First-principles data

Hf₂Au₃ (P4/nmm) by r²SCAN -> reflectivity for light of wavelength 450 nm 50 %, reflectivity for light of wavelength 550 nm 47 %, reflectivity for light of wavelength 633 nm 46 %, reflectivity for light of wavelength 650 nm 47 %
ScTi₂AlN (P4/mmm) by r²SCAN -> reflectivity for light of wavelength 450 nm 56 %, reflectivity for light of wavelength 550 nm 48 %, reflectivity for light of wavelength 633 nm 49 %, reflectivity for light of wavelength 650 nm 49 %
Y₅AlSi₅ (Cmcm) by r²SCAN -> reflectivity for light of wavelength 450 nm 45 %, reflectivity for light of wavelength 550 nm 48 %, reflectivity for light of wavelength 633 nm 47 %, reflectivity for light of wavelength 650 nm 47 %
CaGa (Pnma) by r²SCAN -> reflectivity for light of wavelength 450 nm 43 %, reflectivity for light of wavelength 550 nm 47 %, reflectivity for light of wavelength 633 nm 55 %, reflectivity for light of wavelength 650 nm 56 %
Li6Sr3Pb5 (Immm) by r²SCAN -> reflectivity for light of wavelength 450 nm 48 %, reflectivity for light of wavelength 550 nm 46 %, reflectivity for light of wavelength 633 nm 45 %, reflectivity for light of wavelength 650 nm 45 %
Ta₅Ru₆Cu (Immm) by r²SCAN -> reflectivity for light of wavelength 450 nm 57 %, reflectivity for light of wavelength 550 nm 52 %, reflectivity for light of wavelength 633 nm 51 %, reflectivity for light of wavelength 650 nm 51 %
TaPt₁₄Cu (P4/mmm) by r²SCAN -> reflectivity for light of wavelength 450 nm 68 %, reflectivity for light of wavelength 550 nm 71 %, reflectivity for light of wavelength 633 nm 72 %, reflectivity for light of wavelength 650 nm 71 %
La₂InGa₃ (Fmmm) by r²SCAN -> reflectivity for light of wavelength 450 nm 48 %, reflectivity for light of wavelength 550 nm 44 %, reflectivity for light of wavelength 633 nm 44 %, reflectivity for light of wavelength 650 nm 45 %
Pd₂Cu₂Au₃ (C2/m) by r²SCAN -> reflectivity for light of wavelength 450 nm 52 %, reflectivity for light of wavelength 550 nm 58 %, reflectivity for light of wavelength 633 nm 62 %, reflectivity for light of wavelength 650 nm 62 %
YMo₂Ge₂C (P4/mmm) by r²SCAN -> reflectivity for light of wavelength 450 nm 45 %, reflectivity for light of wavelength 550 nm 52 %, reflectivity for light of wavelength 633 nm 55 %, reflectivity for light of wavelength 650 nm 54 %
MoCrIr₆ (P6̄m2) by r²SCAN -> reflectivity for light of wavelength 450 nm 65 %, reflectivity for light of wavelength 550 nm 63 %, reflectivity for light of wavelength 633 nm 60 %, reflectivity for light of wavelength 650 nm 60 %
ZrNi₉Sb₂ (P4/mmm) by r²SCAN -> reflectivity for light of wavelength 450 nm 50 %, reflectivity for light of wavelength 550 nm 51 %, reflectivity for light of wavelength 633 nm 63 %, reflectivity for light of wavelength 650 nm 64 %
EuMgGa3 (I-4m2) by r²SCAN -> reflectivity for light of wavelength 450 nm 56 %, reflectivity for light of wavelength 550 nm 55 %, reflectivity for light of wavelength 633 nm 53 %, reflectivity for light of wavelength 650 nm 53 %
silver(I) tellurate (Ag₂TeO₄) (Fddd) by r²SCAN -> reflectivity for light of wavelength 450 nm 17 %, reflectivity for light of wavelength 550 nm 19 %, reflectivity for light of wavelength 633 nm 19 %, reflectivity for light of wavelength 650 nm 19 %
Hg₃PF₆ (P3̄1m) by r²SCAN -> reflectivity for light of wavelength 450 nm 63 %, reflectivity for light of wavelength 550 nm 65 %, reflectivity for light of wavelength 633 nm 66 %, reflectivity for light of wavelength 650 nm 66 %
Ti₅Pd₅Cu₂ (C2/m) by r²SCAN -> reflectivity for light of wavelength 450 nm 51 %, reflectivity for light of wavelength 550 nm 52 %, reflectivity for light of wavelength 633 nm 54 %, reflectivity for light of wavelength 650 nm 54 %
Ti₂Ta₃Ru (P6₃/mmc) by r²SCAN -> reflectivity for light of wavelength 450 nm 52 %, reflectivity for light of wavelength 550 nm 54 %, reflectivity for light of wavelength 633 nm 65 %, reflectivity for light of wavelength 650 nm 66 %
Ti4CP2N (P-3m1) by r²SCAN -> reflectivity for light of wavelength 450 nm 52 %, reflectivity for light of wavelength 550 nm 51 %, reflectivity for light of wavelength 633 nm 49 %, reflectivity for light of wavelength 650 nm 49 %
Ag₆AuSb (P4/mmm) by r²SCAN -> reflectivity for light of wavelength 450 nm 55 %, reflectivity for light of wavelength 550 nm 72 %, reflectivity for light of wavelength 633 nm 77 %, reflectivity for light of wavelength 650 nm 77 %
tricopper germanide (Cu₃Ge) (Pm3̄m) by r²SCAN -> reflectivity for light of wavelength 450 nm 41 %, reflectivity for light of wavelength 550 nm 75 %, reflectivity for light of wavelength 633 nm 89 %, reflectivity for light of wavelength 650 nm 89 %
SrZnGa₂Sn (Imm2) by r²SCAN -> reflectivity for light of wavelength 450 nm 61 %, reflectivity for light of wavelength 550 nm 55 %, reflectivity for light of wavelength 633 nm 58 %, reflectivity for light of wavelength 650 nm 58 %
Ti₂Zn₃In₃ (Pmmm) by r²SCAN -> reflectivity for light of wavelength 450 nm 41 %, reflectivity for light of wavelength 550 nm 50 %, reflectivity for light of wavelength 633 nm 52 %, reflectivity for light of wavelength 650 nm 52 %
La₃Zn (Immm) by r²SCAN -> reflectivity for light of wavelength 450 nm 67 %, reflectivity for light of wavelength 550 nm 68 %, reflectivity for light of wavelength 633 nm 68 %, reflectivity for light of wavelength 650 nm 68 %
Zr₃Mn₂Au (P4/mmm) by r²SCAN -> reflectivity for light of wavelength 450 nm 45 %, reflectivity for light of wavelength 550 nm 54 %, reflectivity for light of wavelength 633 nm 58 %, reflectivity for light of wavelength 650 nm 58 %